gas-phase dissociative electron attachment e⁻ + GeMe(OH)3 → GeMe(OH)2 + OH⁻; CCSD(T)//ωB97X-D3(BJ) (remark: not checked against measurements); E_th (thermochemical, 0 K): 2.90 eV
gas-phase dissociative electron attachment e⁻ + GeMe2F → GeMe2 + F⁻; r²SCAN-D4//ωB97X-D3(BJ) (remark: not checked against measurements; a structure keeps a stray imaginary mode); E_th (thermochemical, 0 K): 1.27 eV
gas-phase ion-pair formation e⁻ + InH(OtBu) → InH⁻ + OtBu⁺ (rearranged) + e⁻; CCSD(T)//ωB97X-D3(BJ) (remark: not checked against measurements); E_th (thermochemical, 0 K): 7.61 eV
the gas-phase ion-pair formation e⁻ + InH(NH3) → In(NH3)⁺ + H⁻ + e⁻; B2GP-PLYP-D3(BJ)//ωB97X-D3(BJ) (remark: not checked against measurements); E_th (thermochemical, 0 K): 6.83 eV